Calculations on C12H12Br2CdN4O6 (Fdd2) with r²SCAN+rVV10 yield an electron mass (along c) of 7.4 m_e and an electron mass (along a) of 26 m_e. With DFT (r2SCAN), we obtain for NaRuO2F2 (P21/c) an electron effective mass of 1.10 electron masses. Calculations on BaLaPuO6 (P-31c) with r²SCAN+U yield an other spins edge below the valence band top of 0.03 eV and an other spins edge above the conduction band bottom of 0.21 eV. With r²SCAN+rVV10, we obtain for monoclinic gallium chloride GaCl4 (C2/m) a distance to the next valence band of 0.21 eV. With DFT (r2SCAN), we obtain for hexagonal Ta5Ge3C (P63/mcm) a permittivity at 633 nm (ε1) of 0.82 and a permittivity at 633 nm (ε2) of 23. Calculations on Na2HgMnCl6 (P21/c) with r²SCAN+U yield an energy above hull of 32 meV/atom, a density of 3.69 g/cm³ and a formation energy with spin-orbit coupling of -1.529 eV/atom. With DFT (r2SCAN), we obtain for tetragonal Pd-In-Al compound Pd3InAl2 (P4/mmm) a width of hyperbolic range of 0.00 eV and a mean interband ε2 from 800 to 2500 nm of 10. With hybrid DFT (HSE06), we obtain for orthorhombic rubidium actinium fluoride Rb2AcF6 (Immm) a computed band gap of 0.37 eV. With DFT (r2SCAN), we obtain for trigonal silver manganese plutonium oxide AgMnPuO6 (P-31c) a site moments (Ag) of -0.05 μB, a site moments (Mn) of 2.40 μB, a site moments (Pu) of 1.40 μB and a site moments (O) of -0.06 μB. Calculations on monoclinic K3UI2Br6 (C2/m) with r²SCAN+U yield an electron mass (at 19° from [10−1]) of 15 m_e. With DFT (r2SCAN), we obtain for monoclinic strontium monoaluminate (SrAl2O4) (C2) a bulk modulus of 85 GPa. Calculations on orthorhombic Y-Ir-In-Sn compound Y3Ir3In2Sn (Amm2) with DFT (r2SCAN) yield a states at the Fermi level of 0.64 per eV per atom. Calculations on HfPd6Pt5 (Immm) with DFT (r2SCAN) yield a states at the Fermi level per eV per atom of its element (Hf 5d) of 0.21, a states at the Fermi level per eV per atom of its element (Pd 4d) of 0.94 and a states at the Fermi level per eV per atom of its element (Pt 5d) of 1.27. Calculations on tetragonal Zr-Au compound Zr3Au4 (I4/mmm) with DFT (r2SCAN) yield a states at the Fermi level per eV per atom of its element (Zr 4d) of 0.68 and a states at the Fermi level per eV per atom of its element (Au 5d) of 0.060. Calculations on YZnIn (P63mc) with DFT (r2SCAN) yield a field gradient Vzz (In) of 6.99 ×10²¹ V/m², a field gradient's asymmetry (In) of 0.00, a quadrupole coupling size (In) of 130 MHz and a highest NQR line (In) of 21.7 MHz. Calculations on tetragonal BaNi2P4 with DFT (r2SCAN) yield a unscreened plasma energy of free electrons of 3.65 eV, a least unscreened plasma energy over polarisations of 3.44 eV, a lowest plasmon of 14.55 eV, a sunlight absorbed by an opaque piece of 55 %, a daylight through a 10 nm film of 36 % and a width of hyperbolic range of 0.00 eV. With r²SCAN+U, we obtain for monoclinic potassium tungsten fluoride K3WF7 (Cm) a magnetisation of 0.13 T. With DFT (r2SCAN), we obtain for orthorhombic scandium vanadium silicide ScV4Si3 (Amm2) a volume of 14.3 Å³ per atom. Calculations on B3AsO6 (C2) with r²SCAN + SOC yield a valence spin splitting of 3 meV, a conduction spin splitting of 18 meV and a conduction spin splitting coefficient α of 0.13 eV Å. Calculations on Hf15SiO32 (P1) with DFT (r2SCAN) yield an elastic constant (C11) of 351 GPa, an elastic constant (C12) of 160 GPa, an elastic constant (C13) of 137 GPa, an elastic constant (C22) of 266 GPa, an elastic constant (C23) of 111 GPa and an elastic constant (C33) of 375 GPa. Calculations on orthorhombic zirconium gallium nitride Zr3GaN (Cmcm) with DFT (r2SCAN) (remark: metallic, and in good metals electrons carry most of the heat) yield an electronic thermal conductivity by Wiedemann Franz at 300 K of 22 W/(m K), a bulk over shear modulus of 1.58, a longitudinal sound speed of 6.38 km/s, a transverse sound speed of 3.74 km/s, a mean sound speed of 4.14 km/s, a Debye temperature of 478 K and a minimum lattice thermal conductivity of 1.2 W/(m K). Calculations on rhombohedral Ba-Ca-Ag-Sn compound BaCa2Ag2Sn2 (R-3m) with DFT (r2SCAN) yield a plasma frequency of 0.97 eV, a rms Fermi velocity of 3.19 ×10⁵ m/s, a resistivity times mean free path of 179 ×10⁻¹⁶ Ω m², a lowest plasma frequency of 0.89 eV, a highest plasma frequency of 1.01 eV and a resistivity times mean free path along best axis of 168 ×10⁻¹⁶ Ω m². Calculations on monoclinic lithium yttrium molybdenum oxide LiY2MoO6 (P21/c) with r²SCAN+U shifted to the HSE06 gap yield a computed onset above band gap of 0.08 eV, an onset of direct absorption at 10 per μm of 3.93 eV, a direct absorption at 589 nm of 6.3 per μm and an efficiency of an ideal solar cell 0.5 μm thick by direct absorption of 15.8 %. Calculations on tetragonal Fe-Rh-Pd compound Fe2Rh5Pd (I4/mmm) with DFT (r2SCAN) yield an electrons per atom (filled shells, Fe 3d) of 6.4, a band centre from the Fermi level (filled shells, Fe 3d) of -3.56 eV, an electrons per atom (filled shells, Rh 4d) of 8.3, a band centre from the Fermi level (filled shells, Rh 4d) of -2.69 eV, an electrons per atom (filled shells, Pd 4d) of 9.2 and a band centre from the Fermi level (filled shells, Pd 4d) of -3.64 eV. With DFT (r2SCAN), we obtain for Pd3Ag3Au2 (Immm) an electrons per atom (filled shells, Pd 4d) of 9.5, a band centre from the Fermi level (filled shells, Pd 4d) of -1.92 eV, an electrons per atom (filled shells, Ag 4d) of 9.8, a band centre from the Fermi level (filled shells, Ag 4d) of -4.25 eV, an electrons per atom (filled shells, Au 5d) of 9.8 and a band centre from the Fermi level (filled shells, Au 5d) of -4.11 eV. With DFT (r2SCAN), we obtain for trigonal rubidium lanthanum plutonium oxide Rb3LaPu2O9 (P3m1) a nearest neighbours (Pu–O) of 1.98 Å, a nearest neighbours (La–O) of 2.34 Å and a nearest neighbours (Rb–O) of 3.06 Å. With r²SCAN+rVV10, we obtain for orthorhombic C6H6MnO6S (Pnma) a mean spins with what they induce (Mn) of 5 μB. With hybrid DFT (HSE06), we obtain for monoclinic rubidium lanthanum cadmium oxide RbLaCdO3 (P21/m) a computed band gap of 3.61 eV. With DFT (r2SCAN), we obtain for monoclinic barium palladium platinum germanide Ba2Pd6PtGe (C2/m) a mean Bader charge (Ba) of 1.33 e, a mean Bader charge (Pd) of -0.38 e, a mean Bader charge (Pt) of -0.72 e and a mean Bader charge (Ge) of 0.34 e. Calculations on K3Mg2CdH9 (P-3m1) with DFT (r2SCAN) yield an electron effective mass of 0.33 electron masses. With r²SCAN+rVV10 shifted to the HSE06 gap, we obtain for Na6ZnBr6Cl2 (Fm-3m) a refractive index at long wavelengths of 1.71, an electronic permittivity of 2.92, a refractive index at 589 nm of 1.74, a Abbe number of 36, an onset of direct absorption at 1 per μm of 4.95 eV and a computed onset above band gap of 0.19 eV. With r²SCAN+rVV10, we obtain for orthorhombic Y5Ge2Bi2 (Cmce) a volume of 27.0 Å³ per atom.